DFT results

Compound & Case & Method & Remark & Result \\
\hline
the aqueous half-reaction [Pd(OH)3(H2O)3]⁺ + 2 H⁺ + 2 e⁻ ⇌ [Pd(OH)(H2O)3]⁺ + 2 H2O & - & ωB97M-V/SMD//B3LYP-D4 with no outer waters & this method missed its lab check; the method's mean absolute error on like measurements is 0.49 V & standard electrode potential vs SHE 1.71 V \\
Ru(0001) surface with a 1/4 ML p(2×2) oxygen adlayer in hcp hollow sites & C atom (bonded to 3 C) of intact adsorbed Pt(MeCp)Me3, surface concentration Γ = 0.99 nm⁻² & RPBE ΔSCF on r2SCAN+rVV10 geometries & its lab check passed, but had no case like this; partly dissociated, with a bond stretched by over 18% & C 1s core-level binding energy relative to EF (calibrated against one experimental peak) 283.68 eV \\